DFT results

[RPBE//rev-vdW-DF2] dissociation of adsorbed CH3C(CH)OH into adsorbed CH3C(CH)O and H on Mo(110): activation barrier from the adsorbed reactant = 0.49 eV
[optB88-vdW//rev-vdW-DF2] surface reaction H2(ads) → 2 H(ads) on Ru(10-15) with 2.4 preadsorbed EtCp ligands per nm², supercell area of 1.69 nm² (remark: the same calculation in rev-vdW-DF2 missed its lab check on clean surfaces' barriers; it may split as it lands): activation barrier from the adsorbed reactant = 0.07 eV